Relaxed structures from a DFT study of Sb at the coincidence interface of Mo(110) with Ru(0001)

They can include metastable forms and reference structures, such as a clean host or a free molecule. Learned potentials proposed many of the starting structures, and made any amorphous part.

A periodic cell (Mo89Ru64Sb), relaxed in r2SCAN with the first 31 atoms held:
154
Lattice="-5.4571 -7.7175 0 11.8238 -2.5725 0 -0.0549 -0.0776 21.9907" pbc="T T T"
Ru -0.762 -8.306 18.39
Ru -5.352 -7.652 18.4
Ru 6.519 -7.525 18.443
Ru 1.784 -7.045 18.424
Ru 4.373 -6.079 18.427
Ru -0.421 -5.485 18.424
Ru 6.842 -4.699 18.4
Ru 9.372 -3.754 18.443
Ru 4.514 -3.25 18.439
Ru -0.374 -2.723 18.427
Ru 2.247 -1.646 18.439
Ru 4.053 -8.742 18.524
Ru -2.884 -6.584 18.488
Ru 9.046 -6.485 18.524
Ru 7.026 -2.016 18.488
Ru 2.083 -4.283 18.559
Mo -3.232 -7.916 20.695
Mo 2.267 -7.928 20.73
Mo 4.991 -7.882 20.741
Mo 7.729 -7.918 20.704
Mo -0.415 -7.815 20.73
Mo 1.317 -5.367 20.724
Mo 6.768 -5.431 20.709
Mo -1.415 -5.324 20.73
Mo 4.039 -5.251 20.724
Mo 9.545 -5.314 20.741
Mo 0.518 -2.761 20.724
Mo 5.887 -2.788 20.695
Mo 11.262 -2.821 20.709
Mo 3.181 -2.73 20.727
Mo 8.598 -2.744 20.704
Mo 1.39 -9.129 0.943
Mo 6.84 -9.136 0.947
Mo -2.254 -6.553 0.942
Mo 5.031 -3.979 0.946
Mo 7.747 -3.99 0.947
Mo 1.389 -1.401 0.946
Mo 4.124 -1.398 0.947
Mo 4.112 -9.134 0.953
Mo 5.933 -6.561 0.959
Mo 8.658 -6.56 0.953
Mo 0.485 -6.546 0.975
Mo 3.207 -6.549 0.956
Mo -0.427 -3.978 0.956
Mo 2.301 -3.974 0.966
Mo 10.477 -3.986 0.959
Mo -3.168 -7.851 3.174
Mo 2.293 -7.853 3.174
Mo 5.019 -7.852 3.177
Mo 7.745 -7.854 3.171
Mo -0.436 -7.848 3.168
Mo -1.35 -5.278 3.174
Mo 1.383 -5.276 3.17
Mo 4.113 -5.276 3.176
Mo 6.837 -5.282 3.167
Mo 9.566 -5.28 3.177
Mo 0.473 -2.702 3.176
Mo 3.203 -2.701 3.171
Mo 5.93 -2.707 3.173
Mo 8.655 -2.709 3.172
Mo 11.383 -2.709 3.167
Mo 1.381 -9.151 5.392
Mo 6.837 -9.155 5.408
Mo 4.105 -9.149 5.394
Mo -2.268 -6.569 5.389
Mo 0.471 -6.569 5.386
Mo 3.195 -6.571 5.402
Mo 5.922 -6.579 5.4
Mo 8.649 -6.574 5.394
Mo -0.439 -4 5.403
Mo 2.285 -4.001 5.393
Mo 5.021 -4.007 5.392
Mo 7.734 -3.999 5.407
Mo 10.468 -4.005 5.399
Mo 1.369 -1.424 5.395
Mo 4.105 -1.428 5.382
Mo -0.437 -7.844 7.547
Mo -3.183 -7.879 7.633
Mo 2.293 -7.875 7.621
Mo 5.003 -7.871 7.616
Mo 7.733 -7.869 7.619
Mo -1.366 -5.289 7.62
Mo 1.37 -5.298 7.62
Mo 4.1 -5.308 7.628
Mo 6.835 -5.315 7.621
Mo 9.556 -5.303 7.614
Mo 3.171 -2.756 7.578
Mo 0.449 -2.727 7.629
Mo 5.912 -2.734 7.633
Mo 8.652 -2.729 7.62
Mo 11.354 -2.723 7.624
Mo 6.817 -9.187 9.842
Mo 0.43 -6.628 9.832
Mo 7.715 -4.03 9.843
Sb 4.134 -1.394 9.78
Mo 1.464 -9.224 9.868
Mo 4.117 -9.113 9.866
Mo 5.921 -6.692 9.855
Mo 8.681 -6.553 9.861
Mo -2.363 -6.52 9.871
Mo 3.167 -6.535 9.865
Mo 5.021 -4.107 9.864
Mo 10.364 -4.051 9.858
Mo -0.395 -4.022 9.864
Mo 2.257 -4.044 9.886
Mo 1.28 -1.459 9.863
Ru 8.085 -7.754 12.043
Ru 1.156 -5.591 12.031
Ru 8.629 -2.351 12.047
Ru -3.881 -7.835 12.118
Ru 3.651 -4.581 12.123
Ru 6.172 -3.369 12.116
Ru 1.274 -2.904 12.121
Ru 5.665 -8.856 12.162
Ru 0.833 -8.277 12.161
Ru 3.417 -7.332 12.17
Ru -1.267 -6.788 12.161
Ru 5.876 -5.985 12.191
Ru 8.398 -5.002 12.161
Ru -1.241 -4.033 12.167
Ru 3.803 -1.841 12.248
Ru -0.794 -1.267 12.195
Ru 1.812 -7.065 14.228
Ru -0.452 -5.463 14.228
Ru 4.552 -3.274 14.247
Ru 2.206 -1.617 14.246
Ru 6.389 -10.25 14.261
Ru 4.069 -8.736 14.288
Ru -0.711 -8.233 14.262
Ru 6.567 -7.537 14.252
Ru -2.939 -6.578 14.251
Ru 9.044 -6.466 14.288
Ru 4.301 -5.984 14.257
Ru 6.844 -4.785 14.259
Ru 2.053 -4.325 14.267
Ru 9.341 -3.712 14.253
Ru -0.261 -2.756 14.258
Ru 7.049 -2.064 14.252
Ru 5.649 -8.834 16.344
Ru 0.88 -8.354 16.334
Ru -3.826 -7.88 16.308
Ru 8.143 -7.75 16.327
Ru -1.356 -6.772 16.332
Ru 5.917 -6.082 16.34
Ru 1.145 -5.607 16.291
Ru 8.425 -5.01 16.344
Ru 3.628 -4.553 16.336
Ru 6.118 -3.336 16.305
Ru 1.311 -2.916 16.336
Ru 8.615 -2.296 16.328
Ru 3.809 -1.838 16.31
Ru -0.895 -1.265 16.341
Ru 3.372 -7.281 16.354
Ru -1.176 -4.065 16.353

A periodic cell (Mo89Ru64Sb), relaxed in r2SCAN with the first 31 atoms held:
154
Lattice="-5.4571 -7.7175 0 11.8238 -2.5725 0 -0.0549 -0.0776 21.9907" pbc="T T T"
Ru -0.762 -8.306 18.39
Ru -5.352 -7.652 18.4
Ru 6.519 -7.525 18.443
Ru 1.784 -7.045 18.424
Ru 4.373 -6.079 18.427
Ru -0.421 -5.485 18.424
Ru 6.842 -4.699 18.4
Ru 9.372 -3.754 18.443
Ru 4.514 -3.25 18.439
Ru -0.374 -2.723 18.427
Ru 2.247 -1.646 18.439
Ru 4.053 -8.742 18.524
Ru -2.884 -6.584 18.488
Ru 9.046 -6.485 18.524
Ru 7.026 -2.016 18.488
Ru 2.083 -4.283 18.559
Mo -3.232 -7.916 20.695
Mo 2.267 -7.928 20.73
Mo 4.991 -7.882 20.741
Mo 7.729 -7.918 20.704
Mo -0.415 -7.815 20.73
Mo 1.317 -5.367 20.724
Mo 6.768 -5.431 20.709
Mo -1.415 -5.324 20.73
Mo 4.039 -5.251 20.724
Mo 9.545 -5.314 20.741
Mo 0.518 -2.761 20.724
Mo 5.887 -2.788 20.695
Mo 11.262 -2.821 20.709
Mo 3.181 -2.73 20.727
Mo 8.598 -2.744 20.704
Mo 1.404 -9.12 0.944
Mo 6.856 -9.126 0.948
Mo -2.235 -6.546 0.939
Mo 5.046 -3.969 0.948
Mo 7.761 -3.98 0.947
Mo 1.406 -1.393 0.946
Mo 4.139 -1.39 0.948
Mo 4.128 -9.124 0.953
Mo 8.673 -6.55 0.953
Mo 0.5 -6.538 0.975
Mo 3.22 -6.539 0.96
Mo 5.945 -6.548 0.956
Mo -0.408 -3.972 0.959
Mo 2.317 -3.966 0.964
Mo 10.494 -3.977 0.96
Mo -3.135 -7.834 3.175
Mo -0.403 -7.83 3.173
Mo 2.322 -7.834 3.175
Mo 5.048 -7.834 3.176
Mo 7.776 -7.836 3.161
Mo -1.318 -5.258 3.175
Mo 1.416 -5.258 3.178
Mo 4.142 -5.256 3.177
Mo 6.866 -5.263 3.169
Mo 9.597 -5.261 3.173
Mo 0.508 -2.685 3.174
Mo 3.235 -2.683 3.173
Mo 5.959 -2.686 3.176
Mo 8.683 -2.689 3.171
Mo 11.413 -2.692 3.165
Mo 1.429 -9.125 5.41
Mo 4.146 -9.116 5.393
Mo 6.881 -9.118 5.388
Mo 8.691 -6.552 5.383
Mo -2.217 -6.548 5.395
Mo 0.516 -6.548 5.4
Mo 3.242 -6.543 5.404
Mo 5.966 -6.547 5.401
Mo -0.388 -3.978 5.394
Mo 2.33 -3.967 5.413
Mo 5.06 -3.974 5.399
Mo 7.78 -3.97 5.396
Mo 10.516 -3.976 5.378
Mo 1.426 -1.404 5.394
Mo 4.153 -1.399 5.405
Mo -3.104 -7.835 7.626
Mo -0.388 -7.831 7.607
Mo 2.34 -7.828 7.628
Mo 5.06 -7.826 7.618
Mo 7.801 -7.834 7.613
Mo -1.297 -5.265 7.614
Mo 1.445 -5.265 7.62
Mo 4.158 -5.259 7.638
Mo 6.875 -5.267 7.62
Mo 9.599 -5.296 7.552
Mo 0.527 -2.687 7.633
Mo 3.265 -2.687 7.632
Mo 5.965 -2.683 7.631
Mo 8.711 -2.691 7.635
Mo 11.45 -2.66 7.573
Mo 6.906 -9.114 9.831
Mo 0.497 -6.596 9.822
Mo 7.705 -3.98 9.845
Sb 10.48 -3.996 9.775
Mo 1.45 -9.164 9.863
Mo 4.138 -9.023 9.882
Mo 6.013 -6.639 9.85
Mo -2.262 -6.534 9.858
Mo 3.264 -6.48 9.88
Mo 8.736 -6.526 9.863
Mo -0.304 -4.046 9.859
Mo 2.338 -3.977 9.885
Mo 5.036 -4.002 9.879
Mo 1.513 -1.43 9.875
Mo 4.229 -1.315 9.852
Ru 8.072 -7.752 12.029
Ru 1.134 -5.59 12.05
Ru 5.663 -8.844 12.141
Ru 0.801 -8.309 12.148
Ru -3.906 -7.814 12.103
Ru -1.307 -6.827 12.145
Ru 3.62 -4.577 12.14
Ru 6.162 -3.364 12.113
Ru 1.257 -2.916 12.134
Ru 8.579 -2.325 12.086
Ru 3.348 -7.341 12.186
Ru 5.81 -6 12.188
Ru 8.362 -4.99 12.17
Ru -1.254 -4.079 12.165
Ru 3.72 -1.915 12.155
Ru -0.891 -1.304 12.269
Ru 6.37 -10.249 14.245
Ru -0.752 -8.269 14.234
Ru 6.547 -7.538 14.244
Ru 1.774 -7.065 14.239
Ru -2.951 -6.586 14.242
Ru -0.468 -5.477 14.228
Ru 7.029 -2.06 14.249
Ru 2.193 -1.617 14.249
Ru 4.061 -8.732 14.29
Ru 9.032 -6.467 14.291
Ru 4.271 -5.997 14.266
Ru 6.819 -4.8 14.255
Ru 2.031 -4.326 14.266
Ru 9.295 -3.712 14.264
Ru 4.529 -3.268 14.254
Ru -0.279 -2.786 14.26
Ru 5.643 -8.839 16.34
Ru 0.859 -8.358 16.332
Ru -3.843 -7.879 16.302
Ru 8.132 -7.753 16.322
Ru -1.366 -6.783 16.331
Ru 5.905 -6.088 16.344
Ru 1.132 -5.606 16.298
Ru 8.413 -5.014 16.347
Ru 3.615 -4.557 16.34
Ru 10.917 -3.841 16.34
Ru 6.108 -3.34 16.302
Ru 1.3 -2.918 16.338
Ru 8.603 -2.296 16.328
Ru 3.796 -1.838 16.309
Ru 3.359 -7.285 16.354
Ru -1.188 -4.071 16.35

A periodic cell (Mo89Ru64Sb), relaxed in r2SCAN with the first 31 atoms held:
154
Lattice="-5.4571 -7.7175 0 11.8238 -2.5725 0 -0.0549 -0.0776 21.9907" pbc="T T T"
Ru -0.762 -8.306 18.39
Ru -5.352 -7.652 18.4
Ru 6.519 -7.525 18.443
Ru 1.784 -7.045 18.424
Ru 4.373 -6.079 18.427
Ru -0.421 -5.485 18.424
Ru 6.842 -4.699 18.4
Ru 9.372 -3.754 18.443
Ru 4.514 -3.25 18.439
Ru -0.374 -2.723 18.427
Ru 2.247 -1.646 18.439
Ru 4.053 -8.742 18.524
Ru -2.884 -6.584 18.488
Ru 9.046 -6.485 18.524
Ru 7.026 -2.016 18.488
Ru 2.083 -4.283 18.559
Mo -3.232 -7.916 20.695
Mo 2.267 -7.928 20.73
Mo 4.991 -7.882 20.741
Mo 7.729 -7.918 20.704
Mo -0.415 -7.815 20.73
Mo 1.317 -5.367 20.724
Mo 6.768 -5.431 20.709
Mo -1.415 -5.324 20.73
Mo 4.039 -5.251 20.724
Mo 9.545 -5.314 20.741
Mo 0.518 -2.761 20.724
Mo 5.887 -2.788 20.695
Mo 11.262 -2.821 20.709
Mo 3.181 -2.73 20.727
Mo 8.598 -2.744 20.704
Mo 1.397 -9.117 0.947
Mo 6.849 -9.125 0.947
Mo -2.246 -6.54 0.945
Mo 8.663 -6.545 0.95
Mo 5.038 -3.966 0.947
Mo 7.755 -3.976 0.949
Mo 4.132 -1.387 0.948
Mo 4.12 -9.122 0.954
Mo 0.496 -6.537 0.972
Mo 3.212 -6.534 0.961
Mo 5.942 -6.548 0.961
Mo -0.416 -3.97 0.961
Mo 2.309 -3.962 0.966
Mo 10.486 -3.974 0.959
Mo 1.398 -1.39 0.951
Mo -3.148 -7.829 3.177
Mo -0.421 -7.822 3.177
Mo 2.311 -7.829 3.176
Mo 5.033 -7.829 3.175
Mo 7.763 -7.833 3.176
Mo -1.333 -5.251 3.165
Mo 6.849 -5.256 3.169
Mo 9.585 -5.256 3.179
Mo 1.4 -5.249 3.183
Mo 4.13 -5.25 3.175
Mo 0.491 -2.676 3.177
Mo 3.222 -2.677 3.174
Mo 5.943 -2.68 3.178
Mo 8.671 -2.685 3.173
Mo 11.397 -2.686 3.167
Mo 1.402 -9.112 5.397
Mo 4.136 -9.118 5.404
Mo 6.854 -9.112 5.394
Mo -2.236 -6.537 5.397
Mo 0.491 -6.538 5.399
Mo 3.222 -6.535 5.401
Mo 5.943 -6.54 5.398
Mo 8.674 -6.537 5.393
Mo -0.42 -3.968 5.399
Mo 2.316 -3.964 5.405
Mo 5.031 -3.959 5.412
Mo 7.761 -3.965 5.396
Mo 10.49 -3.967 5.4
Mo 1.399 -1.392 5.389
Mo 4.133 -1.393 5.409
Mo -3.125 -7.797 7.605
Mo -0.4 -7.816 7.608
Mo 2.32 -7.82 7.624
Mo 5.031 -7.819 7.607
Mo 7.767 -7.818 7.61
Mo 1.415 -5.252 7.618
Mo 4.139 -5.254 7.63
Mo 6.856 -5.258 7.62
Mo 9.572 -5.254 7.609
Mo -1.326 -5.243 7.615
Mo 0.471 -2.7 7.598
Mo 5.957 -2.682 7.632
Mo 8.664 -2.673 7.62
Mo 11.407 -2.684 7.637
Mo 3.22 -2.662 7.655
Mo 6.852 -9.061 9.81
Mo 0.476 -6.567 9.827
Mo 5.978 -6.622 9.849
Mo 7.727 -3.982 9.837
Mo 1.444 -9.151 9.865
Mo 4.153 -9.07 9.86
Mo -2.268 -6.496 9.854
Mo 3.23 -6.486 9.871
Mo 8.712 -6.514 9.858
Mo -0.374 -3.973 9.863
Mo 2.328 -4.046 9.863
Mo 5.013 -3.975 9.88
Mo 10.321 -3.978 9.864
Sb 1.385 -1.432 9.896
Mo 4.276 -1.292 9.858
Ru 8.066 -7.759 12.032
Ru 8.627 -2.364 12.022
Ru -1.296 -6.817 12.147
Ru 1.151 -5.603 12.056
Ru 3.632 -4.587 12.142
Ru 6.171 -3.367 12.107
Ru 5.664 -8.873 12.153
Ru 0.811 -8.305 12.151
Ru -3.891 -7.83 12.153
Ru 3.367 -7.359 12.169
Ru 5.845 -6.007 12.193
Ru 8.38 -5.011 12.156
Ru -1.253 -4.077 12.165
Ru 1.291 -2.935 12.169
Ru 3.774 -1.926 12.162
Ru -0.866 -1.299 12.223
Ru -0.737 -8.267 14.242
Ru 6.55 -7.542 14.247
Ru 1.79 -7.072 14.236
Ru -2.941 -6.586 14.234
Ru -0.458 -5.484 14.229
Ru 9.332 -3.721 14.249
Ru 7.039 -2.066 14.245
Ru 6.369 -10.257 14.264
Ru 4.062 -8.742 14.288
Ru 9.035 -6.474 14.289
Ru 4.285 -6.003 14.26
Ru 6.83 -4.799 14.257
Ru 2.043 -4.334 14.268
Ru 4.544 -3.278 14.255
Ru -0.278 -2.778 14.26
Ru 2.214 -1.626 14.251
Ru 5.644 -8.839 16.343
Ru 0.87 -8.361 16.333
Ru -3.831 -7.883 16.303
Ru 8.135 -7.757 16.32
Ru -1.36 -6.785 16.329
Ru 5.909 -6.089 16.343
Ru 1.14 -5.61 16.297
Ru 8.419 -5.015 16.343
Ru 3.624 -4.562 16.34
Ru -1.183 -4.072 16.347
Ru 6.117 -3.341 16.304
Ru 1.304 -2.921 16.339
Ru 8.609 -2.303 16.323
Ru 3.804 -1.842 16.306
Ru -0.901 -1.274 16.34
Ru 3.364 -7.289 16.353

A periodic cell (Mo89Ru64Sb), relaxed in r2SCAN with the first 31 atoms held:
154
Lattice="-5.4571 -7.7175 0 11.8238 -2.5725 0 -0.0549 -0.0776 21.9907" pbc="T T T"
Ru -0.762 -8.306 18.39
Ru -5.352 -7.652 18.4
Ru 6.519 -7.525 18.443
Ru 1.784 -7.045 18.424
Ru 4.373 -6.079 18.427
Ru -0.421 -5.485 18.424
Ru 6.842 -4.699 18.4
Ru 9.372 -3.754 18.443
Ru 4.514 -3.25 18.439
Ru -0.374 -2.723 18.427
Ru 2.247 -1.646 18.439
Ru 4.053 -8.742 18.524
Ru -2.884 -6.584 18.488
Ru 9.046 -6.485 18.524
Ru 7.026 -2.016 18.488
Ru 2.083 -4.283 18.559
Mo -3.232 -7.916 20.695
Mo 2.267 -7.928 20.73
Mo 4.991 -7.882 20.741
Mo 7.729 -7.918 20.704
Mo -0.415 -7.815 20.73
Mo 1.317 -5.367 20.724
Mo 6.768 -5.431 20.709
Mo -1.415 -5.324 20.73
Mo 4.039 -5.251 20.724
Mo 9.545 -5.314 20.741
Mo 0.518 -2.761 20.724
Mo 5.887 -2.788 20.695
Mo 11.262 -2.821 20.709
Mo 3.181 -2.73 20.727
Mo 8.598 -2.744 20.704
Mo 1.397 -9.116 0.944
Mo 6.848 -9.123 0.949
Mo -2.246 -6.54 0.943
Mo 5.042 -3.968 0.944
Mo 7.755 -3.977 0.949
Mo 1.395 -1.387 0.945
Mo 4.131 -1.387 0.949
Mo 4.12 -9.121 0.953
Mo 0.492 -6.535 0.978
Mo 3.212 -6.534 0.96
Mo 5.941 -6.548 0.963
Mo 8.666 -6.547 0.954
Mo -0.416 -3.968 0.959
Mo 2.309 -3.961 0.967
Mo 10.487 -3.974 0.962
Mo -3.147 -7.826 3.179
Mo -0.418 -7.819 3.171
Mo 2.31 -7.826 3.174
Mo 5.032 -7.826 3.178
Mo 7.763 -7.829 3.173
Mo -1.334 -5.25 3.174
Mo 6.854 -5.258 3.17
Mo 9.583 -5.255 3.177
Mo 1.401 -5.249 3.182
Mo 4.126 -5.248 3.182
Mo 0.493 -2.679 3.183
Mo 3.222 -2.674 3.166
Mo 5.944 -2.678 3.179
Mo 8.671 -2.683 3.172
Mo 11.397 -2.683 3.17
Mo 1.403 -9.112 5.394
Mo 4.12 -9.103 5.407
Mo 6.856 -9.112 5.395
Mo -2.24 -6.535 5.396
Mo 0.493 -6.534 5.389
Mo 3.223 -6.534 5.406
Mo 5.947 -6.539 5.4
Mo 8.685 -6.544 5.407
Mo -0.418 -3.958 5.403
Mo 2.314 -3.96 5.411
Mo 5.038 -3.965 5.401
Mo 7.765 -3.966 5.396
Mo 10.492 -3.966 5.402
Mo 1.399 -1.391 5.4
Mo 4.125 -1.395 5.4
Mo -3.158 -7.819 7.629
Mo -0.426 -7.842 7.562
Mo 2.312 -7.806 7.644
Mo 5.048 -7.827 7.611
Mo 7.762 -7.823 7.614
Mo 6.859 -5.258 7.621
Mo -1.312 -5.241 7.644
Mo 1.426 -5.208 7.604
Mo 4.149 -5.243 7.637
Mo 9.58 -5.245 7.609
Mo 0.494 -2.658 7.636
Mo 3.233 -2.657 7.633
Mo 5.954 -2.684 7.629
Mo 8.677 -2.681 7.616
Mo 11.398 -2.679 7.622
Mo 6.838 -9.14 9.84
Mo -2.371 -6.536 9.846
Mo 7.745 -3.99 9.838
Mo 1.444 -9.237 9.851
Mo 4.138 -9.06 9.861
Sb 0.443 -6.607 9.861
Mo 5.989 -6.627 9.855
Mo 3.306 -6.453 9.852
Mo 8.718 -6.51 9.86
Mo 5.028 -3.972 9.886
Mo 10.4 -3.965 9.855
Mo -0.369 -3.855 9.851
Mo 2.333 -3.932 9.893
Mo 1.398 -1.403 9.887
Mo 4.183 -1.31 9.856
Ru 8.087 -7.772 12.021
Ru 8.614 -2.357 12.022
Ru -3.889 -7.846 12.119
Ru 1.165 -5.574 12.102
Ru 3.646 -4.599 12.137
Ru 6.168 -3.382 12.118
Ru 1.259 -2.912 12.136
Ru 5.662 -8.877 12.158
Ru 0.839 -8.365 12.176
Ru 3.39 -7.348 12.167
Ru -1.351 -6.814 12.175
Ru 5.845 -6.009 12.196
Ru 8.376 -5.012 12.157
Ru -1.245 -4.07 12.165
Ru 3.738 -1.936 12.152
Ru -0.805 -1.304 12.198
Ru -0.739 -8.273 14.23
Ru 6.558 -7.549 14.245
Ru 1.8 -7.075 14.229
Ru -2.941 -6.59 14.241
Ru -0.457 -5.479 14.229
Ru 9.332 -3.723 14.245
Ru 7.039 -2.071 14.241
Ru 6.375 -10.266 14.263
Ru 4.066 -8.745 14.284
Ru 9.037 -6.471 14.283
Ru 4.293 -6.008 14.27
Ru 6.834 -4.805 14.262
Ru 2.044 -4.336 14.261
Ru 4.539 -3.28 14.255
Ru -0.281 -2.772 14.27
Ru 2.207 -1.63 14.254
Ru 5.644 -8.84 16.345
Ru 0.867 -8.361 16.331
Ru -3.83 -7.883 16.306
Ru 8.137 -7.758 16.321
Ru 3.365 -7.291 16.349
Ru -1.359 -6.787 16.331
Ru 5.914 -6.093 16.343
Ru 1.14 -5.614 16.294
Ru 8.421 -5.017 16.345
Ru 3.623 -4.563 16.339
Ru -1.183 -4.075 16.348
Ru 10.919 -3.844 16.343
Ru 6.116 -3.34 16.304
Ru 1.304 -2.923 16.338
Ru 8.609 -2.305 16.322
Ru 3.807 -1.841 16.307

A periodic cell (Mo89Ru64Sb), relaxed in r2SCAN with the first 31 atoms held:
154
Lattice="-5.4571 -7.7175 0 11.8238 -2.5725 0 -0.0549 -0.0776 21.9907" pbc="T T T"
Ru -0.762 -8.306 18.39
Ru -5.352 -7.652 18.4
Ru 6.519 -7.525 18.443
Ru 1.784 -7.045 18.424
Ru 4.373 -6.079 18.427
Ru -0.421 -5.485 18.424
Ru 6.842 -4.699 18.4
Ru 9.372 -3.754 18.443
Ru 4.514 -3.25 18.439
Ru -0.374 -2.723 18.427
Ru 2.247 -1.646 18.439
Ru 4.053 -8.742 18.524
Ru -2.884 -6.584 18.488
Ru 9.046 -6.485 18.524
Ru 7.026 -2.016 18.488
Ru 2.083 -4.283 18.559
Mo -3.232 -7.916 20.695
Mo 2.267 -7.928 20.73
Mo 4.991 -7.882 20.741
Mo 7.729 -7.918 20.704
Mo -0.415 -7.815 20.73
Mo 1.317 -5.367 20.724
Mo 6.768 -5.431 20.709
Mo -1.415 -5.324 20.73
Mo 4.039 -5.251 20.724
Mo 9.545 -5.314 20.741
Mo 0.518 -2.761 20.724
Mo 5.887 -2.788 20.695
Mo 11.262 -2.821 20.709
Mo 3.181 -2.73 20.727
Mo 8.598 -2.744 20.704
Mo 1.395 -9.117 0.944
Mo 6.844 -9.123 0.944
Mo -2.248 -6.543 0.946
Mo 5.035 -3.967 0.948
Mo 7.752 -3.978 0.947
Mo 1.396 -1.391 0.948
Mo 4.132 -1.39 0.944
Mo 4.119 -9.124 0.954
Mo 0.49 -6.537 0.974
Mo 3.209 -6.536 0.959
Mo 5.939 -6.549 0.961
Mo 8.663 -6.548 0.951
Mo -0.419 -3.97 0.961
Mo 2.307 -3.964 0.966
Mo 10.484 -3.975 0.958
Mo -3.152 -7.829 3.167
Mo -0.425 -7.824 3.174
Mo 2.304 -7.829 3.174
Mo 5.027 -7.829 3.176
Mo 7.759 -7.833 3.173
Mo -1.337 -5.253 3.173
Mo 1.396 -5.256 3.18
Mo 4.123 -5.253 3.176
Mo 6.847 -5.26 3.167
Mo 9.577 -5.257 3.174
Mo 0.486 -2.68 3.177
Mo 3.213 -2.679 3.175
Mo 5.94 -2.684 3.176
Mo 8.666 -2.687 3.171
Mo 11.396 -2.689 3.17
Mo 1.392 -9.115 5.395
Mo 4.12 -9.114 5.393
Mo 6.85 -9.119 5.397
Mo -2.248 -6.545 5.394
Mo 0.487 -6.543 5.396
Mo 3.206 -6.533 5.414
Mo 5.937 -6.545 5.396
Mo 8.665 -6.541 5.391
Mo -0.424 -3.967 5.388
Mo 2.309 -3.968 5.407
Mo 5.031 -3.97 5.396
Mo 7.76 -3.975 5.402
Mo 10.481 -3.968 5.395
Mo 1.396 -1.392 5.395
Mo 4.123 -1.394 5.407
Mo -3.154 -7.831 7.633
Mo -0.421 -7.832 7.608
Mo 2.317 -7.831 7.621
Mo 5.028 -7.831 7.612
Mo 7.75 -7.837 7.61
Mo -1.35 -5.279 7.592
Mo 4.136 -5.259 7.629
Mo 6.834 -5.261 7.614
Mo 9.569 -5.263 7.61
Mo 1.389 -5.246 7.633
Mo 3.229 -2.677 7.632
Mo 5.942 -2.682 7.634
Mo 8.654 -2.672 7.611
Mo 11.386 -2.68 7.617
Mo 0.493 -2.645 7.585
Mo 6.849 -9.148 9.838
Mo 0.494 -6.651 9.833
Mo 8.632 -6.521 9.827
Sb -0.351 -3.957 9.842
Mo 7.735 -3.993 9.835
Mo 10.35 -3.904 9.848
Mo 4.186 -1.313 9.85
Mo 1.419 -9.174 9.864
Mo 4.132 -9.071 9.854
Mo -2.324 -6.56 9.868
Mo 5.962 -6.648 9.856
Mo 3.217 -6.478 9.864
Mo 2.401 -3.972 9.873
Mo 5.03 -3.981 9.88
Mo 1.406 -1.415 9.892
Ru 8.075 -7.761 12.033
Ru 8.634 -2.367 12.026
Ru -3.882 -7.839 12.121
Ru -1.288 -6.831 12.136
Ru 1.169 -5.637 12.083
Ru 3.64 -4.588 12.145
Ru 6.172 -3.367 12.111
Ru 5.664 -8.871 12.151
Ru 0.817 -8.311 12.155
Ru 3.382 -7.361 12.156
Ru 5.856 -6.002 12.193
Ru 8.38 -5.012 12.157
Ru -1.241 -4.059 12.225
Ru 1.287 -2.902 12.159
Ru 3.754 -1.928 12.159
Ru -0.796 -1.291 12.2
Ru -0.738 -8.268 14.231
Ru 6.561 -7.545 14.246
Ru 1.799 -7.07 14.231
Ru -2.933 -6.586 14.244
Ru -0.445 -5.494 14.234
Ru 9.339 -3.721 14.249
Ru 7.047 -2.07 14.248
Ru 6.375 -10.263 14.26
Ru 4.068 -8.747 14.284
Ru 9.033 -6.473 14.283
Ru 4.294 -6.008 14.262
Ru 6.838 -4.8 14.257
Ru 2.054 -4.341 14.274
Ru 4.548 -3.277 14.257
Ru -0.268 -2.762 14.273
Ru 2.213 -1.634 14.251
Ru 5.646 -8.839 16.345
Ru 0.87 -8.362 16.329
Ru -3.829 -7.883 16.302
Ru 8.138 -7.755 16.321
Ru -1.358 -6.784 16.326
Ru 5.916 -6.09 16.342
Ru 1.144 -5.614 16.3
Ru 8.421 -5.014 16.342
Ru 3.627 -4.563 16.34
Ru 6.12 -3.342 16.303
Ru 1.308 -2.924 16.342
Ru 8.615 -2.303 16.325
Ru 3.808 -1.844 16.312
Ru -0.9 -1.271 16.342
Ru 3.368 -7.292 16.351
Ru -1.181 -4.075 16.352
